NaSrTiBiO6 (space group F-43m), on the lattice of NaSrZrBiO6; DFT (PBEsol); calculated VBM–CBM gap 0.3 eV